Computed values

* Cd5MgS6 in C222: DFT-LDA mean electron effective mass 0.14 electron masses
* potassium niobate in P4mm, sheared by +5.4% between the [110] and [001] axes: HSE06 hybrid DFT (remark: doubtful: the cells may differ in a second way, such as a distortion that only some of them made, so their differences needn't come from the stated change) mean electron effective mass 0.54 electron masses
* Au2ClI5Na4 in C2/m: HSE06 hybrid DFT mean electron effective mass 0.27 electron masses
* C10H4N2S2 in P-1, -1% isotropic strain within the (010) plane: HSE06+D3 (remark: doubtful) mean electron effective mass 2.19 electron masses
* MgTa2O6 in P42/mnm: r2SCAN meta-GGA mean electron effective mass 1.55 electron masses
* HI2Sc in R3m, sheared by +1.5% between the [1-100] and [0001] axes: rVV10 (remark: doubtful: the result may have an error that comes from the set-up or the analysis) mean electron effective mass 1.04 electron masses
* AuO2Rh in P63/mmc: WC mean electron effective mass 0.54 electron masses
* KGaSe2 in I-42d, on the lattice of KInSe2: DFT (PBEsol) mean electron effective mass 0.28 electron masses